DFT results

| Formula | Space group | Case | Functional | Formation energy [eV per atom] |
|---|---|---|---|---|
| Zn₂SnS₄ | I4̄, tetragonal | - | HSE06 hybrid DFT | -0.70 |
| Ba₃SnTe₄ | Cmm2, orthorhombic | - | HSE06 hybrid DFT | -1.56 |
| Ba₃Th₃MoSb₂ | P6̄2m, hexagonal | - | DFT (PBEsol) | -0.30 |
| Nb₃Mo₁₁P₇S₁₄ | P321, trigonal | - | r2SCAN+rVV10 | -0.92 |
| ZrSb | P6₃/mmc, hexagonal | no spin | r2SCAN meta-GGA | -0.80 |
| AcRu2Si2 | I4/mmm | - | r2SCAN meta-GGA | -0.89 |
| ScCu3As2 | P-3m1 | - | r2SCAN meta-GGA | -0.46 |
| layered lithium chromium oxide | R3̄m, rhombohedral | - | r2SCAN meta-GGA | -2.43 |
| Ac₂C₂N | P4/nmm, tetragonal | - | r2SCAN+rVV10 | -0.61 |
| Sc2WO6 | P21/c | - | r2SCAN meta-GGA | -3.17 |
| W₃₂Mo₂N₃₅ | Cmmm, orthorhombic | - | r2SCAN meta-GGA | -0.46 |
| Sr₈Hf₃Ge₅O₂₄ | Pm3̄m, cubic | - | r2SCAN meta-GGA | -2.92 |
| Bi10As14O35 | P1 | - | r2SCAN meta-GGA | -1.29 |
| FePd5 | Cmmm | - | r2SCAN meta-GGA | -0.14 |
| Mn₂AlO₆ | Cmmm, orthorhombic | - | r2SCAN meta-GGA | -2.17 |
| NiIrAlGe₂ | P4mm, tetragonal | - | r2SCAN meta-GGA | -0.31 |